Crystal, Space group, Functional, Result
Ni-Rh-Zn compound Ni₂RhZn, Cmmm, r2SCAN, mean Bader charge (Ni) 0.00 e; mean Bader charge (Rh) -0.36 e; mean Bader charge (Zn) 0.36 e
MgCr₇(SO₄)₁₂, P1, r²SCAN+U, mean Bader charge (Mg) 1.80 e; mean Bader charge (Cr) 2.05 e; mean Bader charge (S) 4.14 e; mean Bader charge (O) -1.37 e
Cs₂SeI₆, Fm-3m, r²SCAN+rVV10, mean Bader charge (Cs) 0.83 e; mean Bader charge (Se) 0.38 e; mean Bader charge (I) -0.34 e
C₁₂H₂₄N₆O₆S₄, P-1, r²SCAN+rVV10, mean Bader charge (C) 0.22 e; mean Bader charge (H) 0.28 e; mean Bader charge (O) -1.42 e; mean Bader charge (N) -1.34 e; mean Bader charge (S) 1.79 e
strontium platinum copper arsenide SrPtCuAs₂, P4/nmm, r2SCAN, mean Bader charge (Sr) 1.44 e; mean Bader charge (Pt) -0.79 e; mean Bader charge (Cu) 0.09 e; mean Bader charge (As) -0.37 e
In2Se, I41/amd, r²SCAN+rVV10, mean Bader charge (In) 0.46 e; mean Bader charge (Se) -0.92 e
spinel ZnIn2O4, Fd-3m, r2SCAN, mean Bader charge (Zn) 1.34 e; mean Bader charge (In) 1.92 e; mean Bader charge (O) -1.30 e
Sc-Hf-Zr compound Sc₃HfZr₂, Pmmn, r2SCAN, mean Bader charge (Sc) 0.94 e; mean Bader charge (Hf) -1.47 e; mean Bader charge (Zr) -0.68 e
Hf-Ir compound HfIr₂, I4₁/amd, r2SCAN, mean Bader charge (Hf) 1.80 e; mean Bader charge (Ir) -0.90 e
C₂₃H₃₀O₉, P1, r²SCAN+rVV10, mean Bader charge (C) 0.38 e; mean Bader charge (H) 0.06 e; mean Bader charge (O) -1.16 e
scandium titanium molybdenum carbide ScTiMo₂C₃, Cm, r2SCAN, mean Bader charge (Sc) 1.64 e; mean Bader charge (Ti) 1.64 e; mean Bader charge (Mo) 0.93 e; mean Bader charge (C) -1.71 e
GdTe2, P4/nmm, r²SCAN+rVV10, mean Bader charge (Gd) 1.72 e; mean Bader charge (Te) -0.86 e